First-principles data

amorphous HfO$_{2}$ film with TiN(001) top and bottom electrodes, O atom (bonded to 1 Ti at 2.23 Å and 4 Hf at 2.27 to 2.52 Å; 2.2 Å into the amorphous HfO2 from the electrode's outer plane) in a stack by LAK ΔSCF on r²SCAN geometries (remark: atoms' shifts narrowly missed their lab check; one small model of the interface; the stack has a lower, rebuilt form; the shift's zero is unsure by a few tenths of an eV) -> O 1s XPS chemical shift referenced to the average binding energy of amorphous HfO$_{2}$ sites 3 to 5.5 Å from the metal -0.11 eV
hydroxylated monoclinic ZrO$_{2}$($\bar{1}$11) surface (4.5 bridging OH/nm²), O atom (in ClMoO2; bonded to Mo, and to Zr of the surface; one of 2 alike) of the adsorbed product of the step O-H* + MoO2Cl2 → O-MoO2Cl* + HCl, θ = 0.75 nm⁻² by PBEsol ΔSCF on r²SCAN+rVV10 geometries (remark: not checked against measurements; the product may have lower forms) -> O 1s core-level shift with respect to Mo-bound O in gaseous MoO$_{2}$Cl$_{2}$ -2.91 eV
low quartz (silicon dioxide), P at the Si position neighboring an O self-interstitial, charge +1, atom: O with 1 O at 1.47 Å and 1 P at 1.58 Å, part of the defect by r²SCAN ΔSCF (remark: such values missed their lab check; less sure, as charge may have moved towards the hole) -> ΔBE(O 1s) vs. defect-free bulk 3.22 eV, final-state term of the O 1s CLS (referenced to the defect-free bulk) -0.69 eV
SiO$_{2}$-covered Si(110) (model #2), O atom (bonded to 1 Si at 1.53 Å; 0.0 Å from the defect's centre; 3.6 Å into the amorphous SiO2 from the interface) at an O dangling bond (backed by one Si) (charge -1; 3.6 Å into the amorphous SiO2 from the interface) in a stack by HSE06 ΔSCF (remark: atoms' shifts narrowly missed their lab check; one small model of the interface) -> core-level shift (CLS) of O 1s from its mean binding energy inside the pristine (defect-free) amorphous SiO$_{2}$ -4.97 eV
amorphous In-Ga-Zn oxide (In:Ga:Zn = 5:1:6), O atom (neighbours Ga at 1.87 Å (which has 4 O), Zn at 2.06 Å (4 O), In at 2.16 Å (6 O), In at 2.26 Å (5 O)), defect-free, quenched sample 2 by HSE06 ΔSCF on r²SCAN geometries (remark: not checked against measurements; a learned potential made the glass) -> ΔBE(O 1s) relative to the O mean in the defect-free film 0.03 eV
a-InGaZnO (In:Ga:Zn = 2:3:1), O atom (neighbours Ga at 1.83 Å (which has 4 O), Ga at 1.85 Å (4 O), In at 2.19 Å (6 O)), pristine, quenched model 1 by HSE06 ΔSCF on r²SCAN geometries (remark: not checked against measurements; a learned potential made the glass) -> ΔBE(O 1s) relative to the O mean in the defect-free film 0.42 eV
melt-quenched amorphous InGaZnO$_{4}$ (quench rate 270 K/ps), O atom (neighbours Zn at 2.00 Å (which has 4 O), Zn at 2.00 Å (4 O), In at 2.11 Å (4 O), In at 2.16 Å (5 O); 2.52 Å from the defect) at an O vacancy holding one H (charge +1; as H on metal; the missing O was bonded to 1 In, 1 Ga and 1 Zn; nearest metals Ga at 2.0 Å, In at 2.1 Å, Zn at 2.7 Å, In at 3.1 Å and Ga at 3.4 Å) by r²SCAN ΔSCF (remark: not checked against measurements; a learned potential made the glass; without the cell's charged background, about 0.2 eV higher per unit of positive charge) -> ΔBE(O 1s) relative to the O mean in the defect-free film 0.49 eV
amorphous HfO2 on amorphous InGa3Zn2O8, O atom (bonded to 2 Ga at 1.90 to 2.06 Å, 1 Hf at 2.17 Å and 1 In at 2.29 Å; 0.9 Å into the amorphous InGa3Zn2O8 from the interface) in a stack by HSE06 ΔSCF (remark: atoms' shifts narrowly missed their lab check; one small model of the interface) -> ΔBE(O 1s) vs. the amorphous InGa$_{3}$Zn$_{2}$O$_{8}$ interior mean 0.36 eV